hydrogen interstitial near the interface between orthorhombic Hf₀.₅Zr₀.₅O₂(100) and amorphous Al₂O₃, 1.4 Å into the orthorhombic Hf0.5Zr0.5O2 from interface 1, bonded to 1 O + 1 Zr at charge +1, bonded to 2 Hf + 1 Zr at charge -2 / TASK (remark: one site in one model; shallow levels aren't counted) / preferred charge state with EF at the top of the valence band of orthorhombic Hf₀.₅Zr₀.₅O₂ 1 e / stable charge q for EF at the CBM of orthorhombic Hf₀.₅Zr₀.₅O₂ -1 e
missing oxygen atom with 2 added hydrogen atoms near the interface of o-Hf₀.₅Zr₀.₅O₂(100) on a-SiO₂, in orthorhombic Hf₀.₅Zr₀.₅O₂, 1.8 Å from interface 1 / HSE06 (remark: one site in one model; shallow levels aren't counted; the passivant doesn't stay bonded at the defect; the defect moves or rebonds away from this site) / preferred charge state with EF at the top of the valence band of orthorhombic Hf₀.₅Zr₀.₅O₂ 4 e / stable charge q for EF at the CBM of orthorhombic Hf₀.₅Zr₀.₅O₂ -2 e